A surface Hf atom (bonded to 6 O, and to F of the adsorbate; 3.3 Å below the adsorbate-free surface's top heavy atom) beside intact adsorbed BF3 on OH-terminated amorphous HfO₂ (6.7 OH nm⁻²) (areal coverage of 0.84 per square nanometer) was studied in PBEsol ΔSCF on r²SCAN+rVV10 geometries (remark: its lab check passed, but had no case like this; one small patch, and a learned potential made the glass; its calibration, in a metal, may not carry over; a bond of the surface opens; less sure for a transition metal in a compound), where its core-level Hf 4f7/2 binding energy (from the vacuum level of the adsorbate-free surface, calibrated to one measured line) equals 20.57 eV.